Simulation summary

r2SCAN+rVV10 run on trigonal AgScHf2S6 [P-31m] finished: density = 5.46 g/cm³, decomposition energy (negative if stable) = 25 meV atom⁻¹, cohesive energy Ec = 5.57 eV/atom